Calculated properties

clean monoclinic HfO2(001) surface, C atom (bonded to 3 C, and to Hf of the surface) of intact adsorbed Ru(EtCp)2, surface coverage 0.95 nm⁻²; r2SCAN ΔSCF on r2SCAN+rVV10 geometries (remark: not checked against measurements; the surface is metastable, as it has a lower form; partly dissociated, with a bond stretched by over 18%; a bond of the surface opens; less sure, as electrons probably drifted into a level that the hole pulls down); core-level C 1s binding-energy shift (relative to C bonded to 3 C and Ru in gaseous Ru(EtCp)2) -0.11 eV; final-state (screening) part of the C 1s shift (relative to C bonded to 3 C and Ru in gaseous Ru(EtCp)2) -1.25 eV
α-cristobalite SiO2(101) with 4.9 single silanols per nm², C atom (in C2H4Al; bonded to 2 H, C and Al; one of 2 alike) of the adsorbed product of the step O-AlEt2* → O-Al(CH2CH2)* + C2H6 (earlier: AlEt3 monomer binds at O-H and loses Et as C2H6), coverage 0.61 per nm²; PBEsol ΔSCF on r2SCAN+rVV10 geometries (remark: not checked against measurements; the product may have lower forms); XPS chemical shift of C 1s with respect to C bound to 2 H, C and Al in gaseous triethylaluminium -0.88 eV
Ru(0001) surface with a 1/4 ML p(2×2) oxygen adlayer in hcp hollow sites, C atom (bonded to 3 C and N; one of 2 alike) of intact adsorbed Mo(NtBu)2(NMe2)2, surface coverage 0.57 nm⁻²; r2SCAN ΔSCF on r2SCAN+rVV10 geometries (remark: not checked against measurements); core-level C 1s binding-energy shift (relative to C bonded to N and 3 C in gaseous Mo(NtBu)2(NMe2)2, after adding the adsorbate-free surface's work function) -0.07 eV; initial-state part of the C 1s shift (relative to C bonded to N and 3 C in gaseous Mo(NtBu)2(NMe2)2, after adding the adsorbate-free surface's work function) 1.74 eV; final-state (screening) part of the C 1s shift (relative to C bonded to N and 3 C in gaseous Mo(NtBu)2(NMe2)2, after adding the adsorbate-free surface's work function) -1.81 eV
hydroxylated m-ZrO2(-111) at a bridging OH coverage of 4.5 nm⁻², C atom (bonded to 3 H and Al; C-Al 1.97 Å) of intact adsorbed AlMe2Cl, surface coverage 0.75 nm⁻²; r2SCAN ΔSCF on r2SCAN+rVV10 geometries (remark: not checked against measurements; partly dissociated, with a bond stretched by over 18%; a bond of the surface opens); shift in C 1s binding energy from that of C bonded to 3 H and Al in gas-phase dimethylaluminum chloride (DMAC) -2.11 eV; initial-state C 1s core-level binding-energy shift (reference: C bonded to 3 H and Al in gaseous AlMe2Cl) -0.91 eV; final-state relaxation contribution to the C 1s BE shift with respect to the C atom bonded to 3 H and Al in the gas-phase dimethylaluminum chloride molecule -1.20 eV